Calculated properties

Within EV93, Fr2MoAgI6 (Fm-3m) is found to have a largest on-site spin moment of 2.546 μ_B.

Within DFT-PBEsol, H4CuO2Br2 (C2/m) (remark: not the ground state) is found to have a largest on-site spin moment of 0.565 μ_B.

Na2MnSnBr6 (R3) was studied in DFT (r2SCAN), where its largest on-site spin moment equals 4.601 μ_B.

Within DFT-PBEsol, Cs2RuBr6 (Fm-3m) is found to have a largest on-site spin moment of 1.338 μ_B.